Calculated properties

According to DFT (PBEsol), Hf$_2$Rh (space group No. 164) has a stiffness matrix element C33 of 201.8 GPa, a stiffness matrix element C44 of 46.18 GPa, a Poisson's ratio (Hill) of 0.396, a longitudinal sound speed in the polycrystalline material of 3.754 km s⁻¹, a speed of sound (shear waves, polycrystal) of 1.559 km s⁻¹ and a Debye temperature derived from elastic moduli of 200.8 K. In experiments on Hf2Rh (Ti2Ni type, Fd-3m), the Debye temperature is 176 K (calorimetric, as-cast, low-temperature specific heat).
According to DFT (PBEsol), Hf$_3$TaC$_4$ (space group No. 139) has a stiffness matrix element C33 of 600.9 GPa, a stiffness matrix element C44 of 192.2 GPa, a Poisson's ratio (Hill) of 0.195, a longitudinal sound speed in the polycrystalline material of 6.429 km s⁻¹, a speed of sound (shear waves, polycrystal) of 3.959 km s⁻¹ and a Debye temperature derived from elastic moduli of 570.5 K.
According to DFT (PBEsol), Hf$_4$ZnSnC$_2$ (space group No. 187) has a stiffness matrix element C33 of 240.7 GPa, a stiffness matrix element C44 of 72.84 GPa, a Poisson's ratio (Hill) of 0.244, a longitudinal sound speed in the polycrystalline material of 4.690 km s⁻¹, a speed of sound (shear waves, polycrystal) of 2.730 km s⁻¹ and a Debye temperature derived from elastic moduli of 354.3 K.
According to HSEsol, Co$_3$GaAl$_2$ (space group No. 123) has a stiffness matrix element C33 of 383.3 GPa, a stiffness matrix element C44 of 159.2 GPa, a Poisson's ratio (Hill) of 0.229, a longitudinal sound speed in the polycrystalline material of 7.357 km s⁻¹, a speed of sound (shear waves, polycrystal) of 4.361 km s⁻¹ and a Debye temperature derived from elastic moduli of 647.8 K.
According to DFT (PBEsol), GaBP$_2$ (space group No. 156) has a stiffness matrix element C33 of 310.4 GPa, a stiffness matrix element C44 of 66.40 GPa, a Poisson's ratio (Hill) of 0.205, an estimated Vickers hardness (empirical correlation) of 12.35 GPa, a longitudinal sound speed in the polycrystalline material of 7.617 km s⁻¹ and a speed of sound (shear waves, polycrystal) of 4.638 km s⁻¹.
At the HSE06 hybrid DFT level, Ca2Pd3Au (space group R-3m) shows a stiffness matrix element C33 of 166.2 GPa, a stiffness matrix element C44 of 33.38 GPa, a Poisson's ratio (Hill) of 0.319, a longitudinal sound speed in the polycrystalline material of 4.153 km s⁻¹, a speed of sound (shear waves, polycrystal) of 2.139 km s⁻¹ and a Debye temperature derived from elastic moduli of 264.2 K.
According to DFT (PBEsol), ZrVN$_2$ (space group No. 174) has a stiffness matrix element C33 of 514.3 GPa, a stiffness matrix element C44 of 119.1 GPa, a Poisson's ratio (Hill) of 0.289, a longitudinal sound speed in the polycrystalline material of 8.067 km s⁻¹, a speed of sound (shear waves, polycrystal) of 4.393 km s⁻¹ and a Debye temperature derived from elastic moduli of 658.1 K.
According to DFT (PBEsol), K$_2$TaNbO$_6$ (space group No. 160) has a stiffness matrix element C33 of 274.1 GPa, a stiffness matrix element C44 of 42.69 GPa, a Poisson's ratio (Hill) of 0.344, a longitudinal sound speed in the polycrystalline material of 6.293 km s⁻¹, a speed of sound (shear waves, polycrystal) of 3.073 km s⁻¹ and a Debye temperature derived from elastic moduli of 440.1 K.
At the HSE06 hybrid DFT level, SrMg$_2$Sn$_2$ (space group No. 139) shows a stiffness matrix element C33 of 84.67 GPa, a stiffness matrix element C44 of 21.85 GPa, a Poisson's ratio (Hill) of 0.263, a longitudinal sound speed in the polycrystalline material of 4.081 km s⁻¹, a speed of sound (shear waves, polycrystal) of 2.313 km s⁻¹ and a Debye temperature derived from elastic moduli of 251.5 K.
At the DFT (PBEsol) level, RuCuAl$_4$ (space group No. 166) shows a stiffness matrix element C33 of 203.6 GPa, a stiffness matrix element C44 of 40.22 GPa, a directionally averaged bare plasma frequency of 5.716 eV, an intraband plasma energy for polarisation parallel to the basal plane of 6.426 eV, a Drude ħω_p (c-axis component) of 3.928 eV and an orientation-averaged ρλ product of 11.87 10⁻¹⁶ Ω m².
According to DFT (PBEsol), Y$_3$Ru$_2$Cd (space group No. 123) has a stiffness matrix element C33 of 108.1 GPa, a stiffness matrix element C44 of 35.78 GPa, a directionally averaged bare plasma frequency of 4.943 eV, an intraband plasma energy for polarisation parallel to the basal plane of 5.045 eV, a Drude ħω_p (c-axis component) of 4.731 eV and an orientation-averaged ρλ product of 11.71 10⁻¹⁶ Ω m².
According to HSE06+D3(BJ), Hf$_3$S$_2$Se$_2$Te$_2$ (space group No. 156) has a stiffness matrix element C33 of 57.19 GPa, a stiffness matrix element C44 of 17.90 GPa and a Poisson's ratio (Hill) of 0.205.